| Compound | System | Theory | Remark | Result |
|---|---|---|---|---|
| fluorine interstitial in low-density a-InGaZnO4 with a density of 5.24 g cm⁻³ | fluoride site in the -1 state, F–cation distances 2.01 Å (Zn) and 2.16 Å (In), E_F at the CB edge, ref. ½F2 | DD-PBE0 | a learned potential made the glass; not checked against measurements; one site in one model | formation energy in charge state -1 -4.28 eV |
| hydroxylated α-Al2O3(0001), with 15.3 bridging OH per nm² | band of the Al-O stretch of OH bonded to two Al (the lower in wavenumber of 2 such; 2 modes per cell) at the reacting site after the step O-H* + MoOCl4 → O-MoOCl3* + HCl, 1.4 nm² cell | r2SCAN+rVV10 | the product may have lower forms | mean bond distance of the stretching bonds 1.803 Å; longitudinal interatomic force constant (Cartesian IFC) of the bond 11.6 eV/Å² |
| an O vacancy in amorphous In-Ga-Zn oxide (In:Ga:Zn = 1:3:2) | - | HSE06 (relaxed in HSE06) | a learned potential made the glass; not checked against measurements | standard deviation across sites of the minimum activation energy for a single vacancy jump, in the +2 charge state 0.35 eV |
| gas-phase reaction SiF3(OEt) → SiF3(OH) + C2H4 | - | ωB97M(2)//PBE0-D3(BJ) | not checked against measurements | enthalpy of reaction at 298 K 58.8 kJ mol⁻¹ |